With r2SCAN with HSE06 band edges, we obtain for Si_Ga in cubic Sc3Ga5O12 (Ia-3d) (crystallographic site 24d, x/a = 0.38, y/b = 0, z/c = 0.25) (remark: further charges may be stable) an emission width at 300 K (hole capture at charge 0) of 0.59 eV.